We ran PBEsol on tetragonal FePdPt2Ni4 [P-4m2] and found that its volume per atom is 12.3 Å³/atom.